crystal	space group	case	method	remark	dNN(F–Si) at q = +2 [Å]
tetragonal ZrSiO4	I4_1/amd	F_i	DD-RSH-CAM	this charge state isn't settled	1.61